DFT results

gaseous Cu(OiPr)⁻ (doublet, anion of: isopropoxocopper) was studied in ωB97X-D3(BJ), where its Cu–O distance equals 1.894 Å.